compound	space group	system	method	remark	result
Mg2SnZnO4	P2/m, monoclinic	under 8 GPa pressure	TM	doubtful: the gap is so narrow that the bands may be inverted	hole effective mass (harmonic mean over directions) 0.830 m₀
GaAlBP3	Cm, monoclinic	-	r²SCAN	-	hole effective mass (harmonic mean over directions) 0.288 m₀; Hill shear modulus 72.70 GPa; Young's modulus (Voigt–Reuss–Hill average) 177.5 GPa; Poisson's ratio (Voigt–Reuss–Hill average) 0.221; empirical Vickers hardness estimate 10.98 GPa
Mg2CdHgTe4	I-4, tetragonal	biaxially strained by -1.5% in the (001) plane	PBEsol	-	hole effective mass (harmonic mean over directions) 0.246 m₀; E_strain 1.830 meV per atom; average in-plane stress (σxx + σyy)/2 (tensile > 0) -0.565 GPa
TiSSe	I2_12_12_1, orthorhombic	-1% [010] uniaxial strain	PBEsol	-	hole effective mass (harmonic mean over directions) 0.757 m₀; E_strain 0.257 meV per atom; uniaxial stress (tension positive) -0.165 GPa
RbAlP	C2/m, monoclinic	-	LDA	-	hole effective mass (harmonic mean over directions) 0.440 m₀
Ta2NbAsO10	Cm	-	PBEsol	doubtful	hole effective mass (harmonic mean over directions) 2.092 m₀
Ag3PS4	Pmn2_1, orthorhombic	-1.2% [010] uniaxial strain	PBEsol+D3	-	hole effective mass (harmonic mean over directions) 0.831 m₀
SnGeSTe	Pm, monoclinic	+3% [010] uniaxial strain	vdW-DF-C09	-	hole effective mass (harmonic mean over directions) 0.229 m₀